At the r²SCAN with HSE06 band edges level, Se at a substitutional site (Se_C) in carbon (Fd-3m) shows a ZPL for capture of a valence-band hole (initial charge state +1) of 2.85 eV, a Franck–Condon relaxation energy on hole trapping by the +1 charge state of 0.65 eV, a ⟨ħω⟩ (h⁺ capture, initial q = +1) of 93 meV, a lower-bound estimate of the Huang–Rhys parameter S for hole trapping in charge state +1 of 6.9, a classical barrier height Eb for nonradiative h⁺ capture at q = +1 of 1.89 eV and a photoluminescence peak energy for radiative recombination of a valence-band hole with the defect in charge state +1 of 2.21 eV.
According to r²SCAN with HSE06 band edges, Ca-site La (La_Ca) in CaSrF4 (R-3m) (defect formation energy minimized over growth conditions) (remark: further charges may be stable) has a formation energy (charge +1, Fermi level at VBM) of -7.25 eV.
According to HSE06, the (100) surface plane of Zn3P2S8 (P-4n2) (terminated by half a layer of P2S4 over 2 S, from the bulk band edges) has an EA of 3.47 eV.
According to r²SCAN with HSE06 band edges, S-site N (N_S) in AlGaAg2S4 (I-4) (defect formation energy minimized over growth conditions) has a formation energy (charge +2, Fermi level at VBM) of 3.13 eV, a formation energy (charge +1, Fermi level at VBM) of 3.51 eV, a formation energy (charge 0, Fermi level at VBM) of 2.87 eV and a formation energy (charge -1, Fermi level at VBM) of 3.72 eV.